Relaxed structures from a DFT study of an extra N atom in amorphous Ir45Ta55

They can include metastable forms, forms that only their symmetry keeps from distorting, and reference structures, such as a clean host or a free molecule. Many lattices were held, and may come from another functional. Learned potentials proposed many of the starting structures, and made any amorphous part.

A cell of the glass with one added N atom (45 Ir, 1 N and 55 Ta atoms), relaxed in r2SCAN:
101
Lattice="11.7076 0.1298 0.325 0.1276 11.9783 -0.3581 0.3286 -0.3598 11.9622" pbc="T T T"
Ir 8.84 11.998 -0.057
Ta 1.403 1.621 0.381
Ta 4.194 6.881 0.516
Ir 3.825 9.645 0.554
Ta 10.172 2.469 0.744
Ta 11.558 6.569 0.778
Ta 8.782 7.496 0.78
Ta 6.216 11.29 0.772
Ir 5.022 3.734 1.073
Ir 11.384 11.844 1.187
Ir 9.483 5.007 1.453
Ir 0.4 3.895 1.584
Ta 1.415 9.141 1.649
Ta 4.274 1.306 1.752
Ta 7.214 2.209 1.829
Ir 1.924 6.396 1.872
Ta 6.088 8.448 1.855
Ta 6.876 5.462 1.95
Ir 2.141 11.831 2.097
Ir 10.519 8.608 2.389
Ta 8.531 10.222 2.441
Ir 4.342 5.597 2.823
N 6.409 10.41 2.792
Ta 2.603 3.66 3.007
Ta 4.277 10.652 3.041
Ta 9.291 0.823 3.078
Ta 0.284 1.615 3.054
Ir 3.665 8.159 3.084
Ta 9.819 3.474 3.494
Ir 7.95 7.576 3.465
Ta 10.343 6.273 3.744
Ta 5.652 3.461 3.847
Ta 11.29 10.947 3.847
Ir 0.667 7.869 3.883
Ta 6.278 0.473 4.028
Ir 3.652 1.643 4.265
Ir 2.042 10.045 4.349
Ir 7.837 5.062 4.498
Ir 0.34 3.887 4.587
Ta 5.665 6.665 4.646
Ta 2.423 6.169 4.666
Ta 6.818 9.588 4.773
Ir 7.935 2.346 4.875
Ir 9.806 8.867 5.056
Ir 8.765 11.546 5.069
Ta 1.568 0.484 5.379
Ir 4.562 11.349 5.463
Ta 10.524 1.453 5.843
Ta 4.09 8.787 5.823
Ta 3.469 3.986 5.904
Ta 11.561 6.367 6.134
Ir 5.5 2.011 6.241
Ta 9.571 4.178 6.352
Ir 1.551 8.291 6.377
Ta 8.466 6.79 6.476
Ta 11.474 10.53 6.639
Ta 6.403 4.374 6.692
Ir 4.437 6.228 6.954
Ir 2.388 10.77 7.043
Ta 0.839 3.458 7.068
Ir 6.764 11.577 7.08
Ir 3.091 1.626 7.218
Ta 8.628 9.703 7.205
Ta 7.923 1.923 7.398
Ir 6.275 8.595 7.492
Ir 10.603 8.19 7.746
Ir 0.444 0.84 7.798
Ta 1.915 6.148 7.822
Ir 9.551 0.117 8.296
Ta 4.689 10.567 8.282
Ir 10.699 5.491 8.395
Ir 10.272 2.778 8.53
Ir 3.398 8.34 8.568
Ir 6.436 6.246 8.743
Ta 0.93 9.328 8.848
Ta 5.372 1.467 8.918
Ta 3.213 3.575 8.916
Ta 8.132 4.448 8.933
Ta 2.426 0.429 9.507
Ta 8.573 7.524 9.499
Ir 9.839 9.924 9.688
Ta 7.311 10.931 9.652
Ir 3.948 5.957 9.761
Ir 1.142 5.107 10.069
Ta 0.48 2.58 10.214
Ir 11.155 7.379 10.3
Ta 8.764 1.656 10.402
Ta 5.664 4.029 10.442
Ta 5.525 8.575 10.436
Ta 11.314 -0.01 10.648
Ir 4.663 11.368 10.716
Ta 10.134 4.726 10.813
Ta 2.117 7.618 10.844
Ir 3.84 2.068 11.128
Ta 2.119 10.43 11.232
Ir 6.431 1.255 11.442
Ir 6.971 6.406 11.441
Ir 8.053 9.135 11.591
Ir 7.897 3.638 11.773
Ta 2.796 4.305 11.876
Ta 11.092 9.309 11.956

A cell of the glass with one added N atom (45 Ir, 1 N and 55 Ta atoms), relaxed in r2SCAN:
101
Lattice="11.7076 0.1298 0.325 0.1276 11.9783 -0.3581 0.3286 -0.3598 11.9622" pbc="T T T"
Ir 8.914 11.924 -0.078
Ta 1.418 1.532 0.376
Ir 3.893 9.732 0.637
Ta 10.184 2.427 0.731
Ta 11.544 6.462 0.71
Ta 4.079 6.906 0.663
Ta 8.796 7.422 0.714
N 1.816 7.006 0.777
Ta 6.324 11.359 0.789
Ir 5.065 3.731 1.11
Ir 11.424 11.792 1.195
Ir 0.31 3.863 1.52
Ir 9.346 4.976 1.488
Ta 4.326 1.185 1.661
Ta 1.469 9.064 1.712
Ta 7.276 2.255 1.787
Ta 6.103 8.51 1.775
Ta 6.764 5.534 1.902
Ir 2.162 11.798 2.158
Ir 10.515 8.596 2.369
Ta 8.486 10.156 2.444
Ta 2.714 3.224 2.631
Ta 1.546 6.111 2.671
Ir 4.081 5.449 2.861
Ta 9.262 0.76 3.032
Ta 0.248 1.583 3.056
Ta 4.333 10.649 3.091
Ir 3.776 8.147 3.166
Ta 9.827 3.435 3.496
Ir 7.796 7.643 3.487
Ta 10.278 6.264 3.633
Ta 5.622 3.41 3.815
Ta 11.281 10.914 3.843
Ta 6.314 0.437 4.024
Ir 0.531 8.042 4.002
Ir 3.705 1.554 4.324
Ir 0.504 3.954 4.392
Ir 7.813 5.026 4.367
Ir 2.117 10.045 4.391
Ta 5.569 6.556 4.607
Ir 7.918 2.317 4.823
Ta 6.716 9.532 4.94
Ir 9.706 8.86 5.048
Ir 8.726 11.504 5.021
Ir 2.62 6.442 5.052
Ta 1.555 0.476 5.369
Ir 4.614 11.316 5.5
Ta 3.464 4.063 5.704
Ta 10.507 1.448 5.832
Ta 4.041 8.741 5.911
Ta 11.653 6.326 6.056
Ir 5.508 2.026 6.248
Ta 9.584 4.188 6.287
Ta 8.455 6.79 6.37
Ir 1.474 8.412 6.449
Ta 6.411 4.362 6.646
Ta 11.431 10.571 6.671
Ta 0.866 3.449 6.977
Ir 4.588 6.28 7.025
Ir 2.407 10.807 7.074
Ir 6.815 11.618 7.097
Ir 3.067 1.719 7.177
Ta 8.623 9.699 7.236
Ta 7.936 1.95 7.371
Ir 6.276 8.62 7.576
Ir 10.572 8.124 7.689
Ir 0.458 0.862 7.804
Ta 2.038 6.219 7.757
Ir 9.543 0.13 8.292
Ir 10.811 5.465 8.326
Ta 4.728 10.634 8.268
Ir 10.282 2.782 8.482
Ir 3.392 8.434 8.601
Ir 6.495 6.225 8.778
Ta 5.354 1.535 8.924
Ta 3.261 3.681 8.855
Ta 8.171 4.437 8.889
Ta 0.88 9.31 8.873
Ta 2.473 0.493 9.495
Ta 8.594 7.522 9.488
Ir 9.853 9.92 9.648
Ta 7.334 11.013 9.682
Ir 3.99 6.053 9.827
Ir 1.176 5.063 9.924
Ta 0.505 2.578 10.203
Ir 11.173 7.354 10.279
Ta 8.799 1.655 10.409
Ta 5.651 4.09 10.467
Ta 5.499 8.649 10.481
Ta 11.364 -0.011 10.617
Ir 4.671 11.415 10.726
Ta 10.175 4.693 10.761
Ta 2.103 7.629 10.869
Ir 3.784 2.174 11.166
Ta 2.159 10.406 11.249
Ir 6.399 1.377 11.378
Ir 6.826 6.48 11.472
Ir 8.092 9.111 11.552
Ir 7.897 3.687 11.698
Ta 2.752 4.396 11.882
Ta 11.068 9.295 11.96

A cell of the glass with one added N atom (45 Ir, 1 N and 55 Ta atoms), relaxed in r2SCAN:
101
Lattice="11.7852 0.1401 -0.0388 0.136 12.0174 -0.0466 -0.0385 -0.0461 11.847" pbc="T T T"
Ta 6.871 6.621 0.014
Ta 4.913 1.868 0.121
Ir 2.385 10.129 0.147
Ta 11.527 11.276 0.074
Ta 9.223 1.509 0.184
Ta 11.294 6.15 0.299
Ta 0.148 3.207 0.566
Ta 8.949 4.296 0.688
Ta 4.849 9.042 0.809
Ir 1.976 5.099 0.932
Ta 2.204 0.613 1.006
Ir 4.32 6.559 1.106
Ta 6.953 11.429 1.15
Ir 7.752 8.835 1.291
Ta 1.858 7.873 1.565
Ir 11.547 1.201 1.945
Ir 7.283 1.99 1.889
Ta 5.746 4.278 1.909
Ta 10.732 8.86 1.943
Ir 3.404 2.991 2.137
Ir 4.646 0.447 2.417
Ta 9.274 6.515 2.49
Ir 0.655 10.574 2.541
Ta 9.566 11.571 2.561
Ir 10.264 3.438 2.702
Ta 6.372 7.063 2.84
Ir 0.259 6.025 2.904
Ta 3.164 10.409 2.981
Ir 5.797 9.85 3.144
Ta 0.949 3.568 3.327
Ta 3.05 5.591 3.318
Ir 7.901 4.542 3.387
Ir 3.851 8.02 3.503
Ir 7.048 12.054 3.823
Ta 2.449 1.143 3.901
Ta 8.386 9.247 3.857
Ta 8.599 1.976 4.194
Ta 5.428 2.359 4.228
Ta 1.42 8.157 4.266
Ir 10.617 7.651 4.45
Ta 11.313 1.145 4.561
Ir 5.507 5.048 4.603
Ta 11.055 10.256 4.661
Ir 3.18 3.644 5.046
Ir 4.678 11.674 5.104
Ta 10.308 4.432 5.178
Ir 5.836 7.902 5.239
Ir 1.685 11.128 5.191
Ta 8.206 6.667 5.272
Ir 9.03 11.723 5.577
Ta 0.986 5.443 5.74
Ir 0.88 2.657 5.918
Ta 7.524 3.783 5.993
Ta 3.642 6.385 6.043
Ta 3.683 9.456 5.978
Ta 6.709 10.171 6.05
Ta 6.651 1.159 6.506
Ir 9.407 9.055 6.468
Ta 3.315 1.282 6.772
Ir 10.515 6.605 6.838
Ta 0.382 8.575 6.945
Ta 9.688 1.992 6.954
Ir 6.427 6.032 7.023
Ta 4.92 3.658 7.09
Ir 11.173 11.324 7.196
Ir 2.361 10.993 7.721
Ir 11.563 4.214 7.787
Ir 8.868 4.71 7.904
Ta 5.424 8.203 7.944
Ir 2.565 7.996 8.045
Ta 0.526 1.163 8.1
Ta 8.472 11.152 8.128
N 6.913 9.628 8.199
Ta 5.334 11.319 8.262
Ta 2.319 3.43 8.384
Ta 8.333 7.609 8.378
Ir 3.744 5.578 8.625
Ta 7.681 2.451 8.906
Ir 5.016 1.9 9.038
Ir 10.292 9.42 9.097
Ta 11.18 6.676 9.239
Ta 6.379 5.118 9.322
Ir 9.724 0.888 9.482
Ta 0.792 10.247 9.491
Ta 2.841 0.582 9.801
Ta 3.657 9.604 9.752
Ta 10.4 3.563 10.001
Ir 1.153 4.844 10.171
Ta 6.789 9.609 10.316
Ir 7.048 0.371 10.408
Ir 8.849 5.742 10.41
Ir 4.977 7.372 10.364
Ir 0.293 1.171 10.711
Ta 2.274 7.094 10.711
Ta 4.166 4.688 11.1
Ir 2.528 2.711 11.248
Ir 6.747 3.396 11.238
Ta 9.305 8.128 11.191
Ir 0.144 8.397 11.247
Ir 4.817 11.333 11.343
Ir 9.026 10.769 11.61

A cell of the glass with one added N atom (45 Ir, 1 N and 55 Ta atoms), relaxed in r2SCAN:
101
Lattice="11.7852 0.1401 -0.0388 0.136 12.0174 -0.0466 -0.0385 -0.0461 11.847" pbc="T T T"
Ta 4.869 1.889 0.088
Ir 2.382 10.088 0.102
Ta 11.513 11.236 0.099
Ta 9.258 1.51 0.306
Ta 11.36 6.059 0.365
Ta 0.259 3.121 0.565
Ta 8.72 4.257 0.737
Ta 4.847 9.055 0.744
Ir 1.998 5.084 0.944
Ta 2.181 0.554 1.005
Ir 4.298 6.595 1.043
Ta 6.902 11.457 1.089
Ir 7.836 8.971 1.332
Ta 1.89 7.863 1.567
N 7.463 5.668 1.727
Ir 7.085 2.037 1.806
Ta 5.711 4.338 1.838
Ir 11.335 1.237 2.063
Ta 10.816 8.8 2.055
Ir 3.304 2.916 2.153
Ir 4.615 0.437 2.379
Ir 10.412 3.797 2.548
Ta 9.32 6.511 2.592
Ir 0.626 10.618 2.555
Ta 9.549 11.45 2.571
Ta 6.394 7.121 2.783
Ta 3.166 10.371 2.944
Ir 0.321 6.041 2.989
Ir 5.783 9.906 3.093
Ta 3.098 5.605 3.31
Ta 1.021 3.548 3.408
Ir 7.922 4.432 3.509
Ir 3.904 8.019 3.578
Ir 6.939 0.134 3.789
Ta 8.413 9.137 3.838
Ta 2.418 1.092 3.892
Ta 8.76 2.035 3.972
Ta 5.416 2.422 4.138
Ta 1.501 8.152 4.364
Ir 5.494 5.049 4.56
Ir 10.69 7.599 4.617
Ta 11.411 1.012 4.731
Ta 11.029 10.178 4.716
Ir 4.649 11.784 5.026
Ir 3.171 3.678 5.122
Ta 10.339 4.497 5.202
Ir 5.945 7.988 5.248
Ir 1.685 10.997 5.168
Ta 8.204 6.626 5.325
Ir 9.063 11.716 5.477
Ta 1.04 5.538 5.825
Ta 6.736 10.37 5.811
Ir 0.842 2.704 5.932
Ta 7.541 3.762 5.977
Ta 3.748 6.451 6.054
Ta 3.824 9.532 6.139
Ta 6.67 1.202 6.41
Ir 9.162 9.024 6.534
Ta 3.215 1.259 6.753
Ta 9.7 1.975 6.875
Ir 6.391 6.012 7.007
Ir 10.444 6.585 6.973
Ta 0.233 8.558 7.043
Ta 4.902 3.656 7.065
Ir 11.095 11.266 7.251
Ir 2.262 10.96 7.714
Ir 11.543 4.219 7.827
Ir 8.86 4.636 7.927
Ir 2.535 7.971 7.875
Ta 5.891 8.566 7.891
Ta 0.437 1.136 8.129
Ta 8.357 11.217 8.073
Ta 5.39 11.408 8.254
Ta 2.284 3.406 8.394
Ir 3.703 5.568 8.576
Ta 8.351 7.469 8.585
Ta 7.671 2.366 8.788
Ir 4.944 1.941 9.034
Ir 10.081 9.452 9.206
Ta 6.359 5.098 9.288
Ta 11.207 6.667 9.348
Ta 0.774 10.059 9.507
Ir 9.675 0.817 9.562
Ta 3.737 9.597 9.616
Ta 2.757 0.518 9.779
Ta 10.379 3.426 10.003
Ir 1.211 4.908 10.182
Ir 5.031 7.408 10.202
Ir 6.979 0.384 10.392
Ta 6.855 9.577 10.352
Ir 8.911 5.634 10.461
Ta 2.332 7.184 10.634
Ir 0.287 1.121 10.74
Ir 2.546 2.712 11.135
Ir 6.762 3.302 11.075
Ta 4.179 4.692 11.075
Ir 0.119 8.348 11.333
Ir 4.749 11.345 11.315
Ta 9.351 8.08 11.352
Ir 9.02 10.847 11.549
Ta 6.855 6.65 11.759

A cell of the glass with one added N atom (45 Ir, 1 N and 55 Ta atoms), relaxed in r2SCAN:
101
Lattice="11.9287 0.1536 0.0631 0.1543 11.9629 -0.0994 0.0635 -0.0999 11.8183" pbc="T T T"
Ta 11.367 7.769 0.008
Ta 8.836 4.414 0.073
Ir 10.792 10.331 0.154
Ir 7.099 2.387 0.358
Ta 11.432 0.91 0.599
Ta 4.421 1.454 0.835
Ir 9.086 6.948 0.79
Ta 1.554 2.394 0.98
Ta 4.876 10.135 1.015
Ir 1.228 5.262 1.123
Ir 6.409 7.868 1.123
Ta 8.261 9.759 1.145
Ir 10.932 3.475 1.3
Ta 3.67 7.26 1.255
Ir 6.904 11.979 1.618
Ta 3.511 4.113 1.729
Ir 2.627 11.856 1.676
Ta 6.411 4.955 1.842
Ir 1.186 7.926 1.801
Ta 0.56 10.413 2.132
Ta 8.738 2.202 2.222
Ir 9.872 11.75 2.404
Ir 10.423 8.841 2.53
Ir 8.909 4.924 2.756
N 4.319 5.702 2.799
Ta 11.194 6.307 2.843
Ir 5.662 2.517 2.875
Ir 3.185 9.384 2.895
Ir 0.159 1.219 3.146
Ta 8.222 7.495 3.154
Ta 0.655 3.807 3.437
Ir 6.562 9.756 3.393
Ta 5.257 7.421 3.478
Ta 4.874 11.792 3.462
Ta 2.977 2.126 3.579
Ta 2.401 6.318 3.698
Ir 7.387 0.421 4.215
Ta 0.533 8.431 4.444
Ta 2.205 11.499 4.413
Ta 4.908 4.462 4.464
Ta 9.032 10.144 4.538
Ir 7.789 3.038 4.574
Ir 11.596 11.095 4.666
Ir 7.144 5.696 4.751
Ta 9.886 1.339 4.985
Ta 9.725 4.587 5.191
Ir 10.05 7.709 5.187
Ir 2.325 4.463 5.421
Ta 4.036 9.077 5.402
Ta 5.301 1.751 5.704
Ta 6.84 8.069 5.674
Ir 11.738 3.028 5.796
Ta 11.963 5.976 5.813
Ta 6.567 10.983 5.989
Ir 2.483 1.885 6.071
Ir 1.619 9.872 6.327
Ir 2.078 7.172 6.372
Ir 3.979 11.425 6.42
Ir 7.766 1.435 6.842
Ta 0.452 0.446 6.913
Ta 7.031 4.062 6.853
Ta 4.669 6.575 6.871
Ir 10.027 11.55 6.885
Ir 4.367 3.751 7.133
Ir 8.559 9.2 7.16
Ta 11.245 9.231 7.248
Ta 9.288 6.664 7.486
Ta 1.396 3.692 7.863
Ir 10.827 4.622 7.913
Ta 10.067 2.142 7.972
Ta 5.6 9.341 8.027
Ir 5.658 0.287 8.341
Ir 6.875 7.094 8.434
Ta 2.757 8.653 8.427
Ta 3.241 1.294 8.476
Ir 2.893 5.765 8.702
Ta 0.266 6.732 8.725
Ir 1.814 11.173 8.749
Ta 8.227 11.279 8.673
Ir 8.209 4.5 9.126
Ta 5.489 4.771 9.201
Ta 11.122 11.493 9.413
Ta 7.365 2.161 9.47
Ta 0.57 1.774 9.697
Ir 0.387 8.996 9.796
Ta 9.434 8.795 9.853
Ir 9.995 6.179 10.039
Ir 4.236 10.465 10.001
Ir 4.917 2.279 10.223
Ta 4.73 7.867 10.441
Ta 2.723 3.65 10.524
Ir 9.838 2.186 10.589
Ir 7.066 9.295 10.606
Ta 6.307 11.713 10.792
Ta 11.869 4.549 10.878
Ta 7.216 6.332 10.92
Ta 2.103 6.733 10.906
Ir 2.479 0.631 11.02
Ta 8.808 0.039 11.534
Ir 4.667 5.264 11.488
Ta 2.293 9.752 11.511
